First-principles data

Compound & Case & Theory & Remark & Result \\
\hline
diamond cubic Si & defect pair of substitutional Zn and a Na interstitial, net spin 1 μB at charge 0 and 0 μB at charge -1 & r²SCAN & less sure for a partly filled level; depends on the cell's size; such values missed their lab check & photoluminescence linewidth at 0 K for recombination of a conduction-band electron with the defect in charge state 0 0.08 eV; luminescence band width at 0 K for capture of a hole by the defect with charge -1 0.05 eV \\
4H-SiC & defect pair of an As dopant on a Si site and a Sc dopant on a Si site, on the hexagonal site of Si and the quasi-cubic site of Si, net spin 1 μB at charge +1 and 0 μB at charge 0 & HSE & such values missed their lab check & photoluminescence linewidth at 0 K for recombination of a conduction-band electron with the defect in charge state +1 0.40 eV \\